DFT results

| formula | system | functional | remark | result |
|---|---|---|---|---|
| reaction Ru(acac)2* + H* → Ru(acac)* + Hacac* on Al-terminated RuAl(100) | Hacac: acetylacetone (enol), acac: acetylacetonate | harmonic transition-state theory on RPBE//rev-vdW-DF2 | only an estimate, as no saddle converged | common logarithm of the rate constant of the forward reaction in s⁻¹ per site, at 200 °C and unit coverages -11.3; common logarithm of the rate constant of the forward reaction in s⁻¹ per site, at 300 °C and unit coverages -7.0; common logarithm of the rate constant of the forward reaction in s⁻¹ per site, at 400 °C and unit coverages -4.1; log10 of the reverse reaction rate per site in s⁻¹ at unit coverages and 300 °C -3.7 |
| the reaction Mo(cyclo[C(CHCH3)CHCHCHCHCH])* → Mo* + cyclo[C(CHCH3)CHCHCHCHCH]* on Mo(110) | - | harmonic transition-state theory on r²SCAN+rVV10//rev-vdW-DF2 | the same calculation in rev-vdW-DF2 missed its lab check on barriers; close to its periodic image, so may depend on the cell's size | log10(k_f/s⁻¹) at 200 °C 6.5; log10(k_f/s⁻¹) at 300 °C 7.7; log10(k_f/s⁻¹) at 400 °C 8.5; log10 of the reverse reaction rate per site in s⁻¹ at unit coverages and 300 °C 6.1 |
| reaction HiPr-amd* → iPr-amd* + H* on Co/Si-terminated CoSi2(110) | HiPr-amd: N,N'-diisopropylacetamidine, iPr-amd: N,N'-diisopropylacetamidinate | harmonic transition-state theory on r²SCAN+rVV10//rev-vdW-DF2 | the same calculation in rev-vdW-DF2 missed its lab check on barriers | log10(k_f/s⁻¹) at 200 °C 6.3; log10(k_f/s⁻¹) at 300 °C 7.6; log10(k_f/s⁻¹) at 400 °C 8.5; log10 of the reverse reaction rate per site in s⁻¹ at unit coverages and 300 °C 4.6; log10 of the reactive sticking coefficient at 300 °C 0.0 |
| the reaction cyclo[CH(SiCl3)CHCHCHCH]* → cyclo[CH(SiCl2)CHCHCHCH]* + Cl* on Ru/Si-terminated CsCl-type RuSi(110) | - | harmonic transition-state theory on optB88-vdW//rev-vdW-DF2 | the same calculation in rev-vdW-DF2 missed its lab check on barriers; DFT didn't follow the whole path | log10(k_f/s⁻¹) at 200 °C -2.1; log10(k_f/s⁻¹) at 300 °C 0.6; log10(k_f/s⁻¹) at 400 °C 2.5; log10 of the reverse reaction rate per site in s⁻¹ at unit coverages and 300 °C -5.4; log10 of the reactive sticking coefficient at 300 °C -7.1 |
| the reaction (Cp)* → cyclo[CCHCHCHCH]* + H* on Ni/Si-terminated NiSi(111) precovered with 13.0 Si per nm² | 1.16 nm² cell | harmonic transition-state theory on r²SCAN+rVV10//rev-vdW-DF2 | the same calculation in rev-vdW-DF2 missed its lab check on clean surfaces' barriers | log10(k_f/s⁻¹) at 200 °C -0.4; log10(k_f/s⁻¹) at 300 °C 2.4; log10(k_f/s⁻¹) at 400 °C 4.3; log10 of the reverse reaction rate per site in s⁻¹ at unit coverages and 300 °C 0.7 |
| CNH* → CN* + H* on the Si-terminated Mo3Si(110) surface | - | harmonic transition-state theory on RPBE//rev-vdW-DF2 | - | log10(k_f/s⁻¹) at 200 °C 2.2; log10(k_f/s⁻¹) at 300 °C 3.8; log10(k_f/s⁻¹) at 400 °C 5.0; log10 of the reverse reaction rate per site in s⁻¹ at unit coverages and 300 °C 10.4 |
| CCHCHCCHCHCH2CO* → CCHCHCCHCHCHCO* + H* on Rh(211) | - | harmonic transition-state theory on optB88-vdW//rev-vdW-DF2 | the same calculation in rev-vdW-DF2 missed its lab check on barriers | log10(k_f/s⁻¹) at 200 °C 5.0; log10(k_f/s⁻¹) at 300 °C 6.5; log10(k_f/s⁻¹) at 400 °C 7.5; log10 of the reverse reaction rate per site in s⁻¹ at unit coverages and 300 °C 5.2 |
| reaction Ir(cyclo[CCH2CH2CHCHCH2CH2CH])(MeCp)* → Ir(MeCp)* + cyclo[CCH2CH2CHCHCH2CH2CH]* on Ir(211) | - | harmonic transition-state theory on optB88-vdW//rev-vdW-DF2 | the same calculation in rev-vdW-DF2 missed its lab check on barriers | log10(k_f/s⁻¹) at 200 °C 12.3; log10(k_f/s⁻¹) at 300 °C 12.3; log10(k_f/s⁻¹) at 400 °C 12.4; log10 of the reverse reaction rate per site in s⁻¹ at unit coverages and 300 °C 7.7 |
| reaction CCCC* → 2 C2* on Al-terminated γ-TiAl(110) | - | harmonic transition-state theory on rev-vdW-DF2 | this method missed its lab check on barriers | log10(k_f/s⁻¹) at 200 °C 5.4; log10(k_f/s⁻¹) at 300 °C 6.8; log10(k_f/s⁻¹) at 400 °C 7.8; log10 of the reverse reaction rate per site in s⁻¹ at unit coverages and 300 °C 7.1 |
| cyclo[C(CHCH)CH(O)CHCHCHCH]_ads → cyclo[C(CHC)CH(O)CHCHCHCH]_ads + H_ads at the ruthenium (10-11) surface | - | harmonic transition-state theory on RPBE//rev-vdW-DF2 | - | log10(k_f/s⁻¹) at 200 °C 9.5; log10(k_f/s⁻¹) at 300 °C 10.2; log10(k_f/s⁻¹) at 400 °C 10.7; log10 of the reverse reaction rate per site in s⁻¹ at unit coverages and 300 °C 5.7 |
| splitting of an adsorbed CN species into atomic C and atomic N, both adsorbed on Co(0001) | - | harmonic transition-state theory on optB88-vdW//rev-vdW-DF2 | the same calculation in rev-vdW-DF2 missed its lab check on barriers | log10(k_f/s⁻¹) at 200 °C -6.8; log10(k_f/s⁻¹) at 300 °C -3.4; log10(k_f/s⁻¹) at 400 °C -1.0; log10 of the reverse reaction rate per site in s⁻¹ at unit coverages and 300 °C -0.8 |
| the reaction SiCl4* → SiCl3* + Cl* on Si-terminated NbSi2(10-12) | - | harmonic transition-state theory on RPBE//rev-vdW-DF2 | the reactant is unbound in this method, so this means little | log10(k_f/s⁻¹) at 200 °C 4.3; log10(k_f/s⁻¹) at 300 °C 5.7; log10(k_f/s⁻¹) at 400 °C 6.6 |
| Br loss from TiBr2* to give TiBr* and Br* on the Si-terminated (210) facet of TiSi (axis convention b < c < a) | - | harmonic transition-state theory on r²SCAN+rVV10//rev-vdW-DF2 | the same calculation in rev-vdW-DF2 missed its lab check on barriers; the saddle has no imaginary mode on a rigid slab | log10(k_f/s⁻¹) at 200 °C 3.3; log10(k_f/s⁻¹) at 300 °C 5.2; log10(k_f/s⁻¹) at 400 °C 6.4; log10 of the reverse reaction rate per site in s⁻¹ at unit coverages and 300 °C 13.1 |
| Al(CH3CH(CH2)CH3)2Cl* → Al(CH3CH(CH2)CH3)Cl* + CH3CH(CH2)CH3* on the Al/Co-terminated CoAl(110) surface | - | harmonic transition-state theory on r²SCAN+rVV10//rev-vdW-DF2 | the same calculation in rev-vdW-DF2 missed its lab check on barriers; no saddle, as the path falls straight to the products; the slab's lower magnetic state isn't used | log10(k_f/s⁻¹) at 200 °C 12.6; log10(k_f/s⁻¹) at 300 °C 12.6; log10(k_f/s⁻¹) at 400 °C 12.7; log10 of the reverse reaction rate per site in s⁻¹ at unit coverages and 300 °C 7.0; log10 of the reactive sticking coefficient at 300 °C 0.0 |
| dissociation of adsorbed SiHF into adsorbed SiH and adsorbed F on the Si-terminated (021) surface of C49-TiSi2 (indexed with a < c < b) | - | harmonic transition-state theory on optB88-vdW//rev-vdW-DF2 | the same calculation in rev-vdW-DF2 missed its lab check on barriers | log10(k_f/s⁻¹) at 200 °C 6.5; log10(k_f/s⁻¹) at 300 °C 7.6; log10(k_f/s⁻¹) at 400 °C 8.3; log10 of the reverse reaction rate per site in s⁻¹ at unit coverages and 300 °C 5.9 |
| CH3C(C)CH2* → CH3C(C)CH* + H* on W(110) | - | harmonic transition-state theory on rev-vdW-DF2 | this method missed its lab check on barriers | log10(k_f/s⁻¹) at 200 °C 10.4; log10(k_f/s⁻¹) at 300 °C 10.9; log10(k_f/s⁻¹) at 400 °C 11.3; log10 of the reverse reaction rate per site in s⁻¹ at unit coverages and 300 °C 4.5 |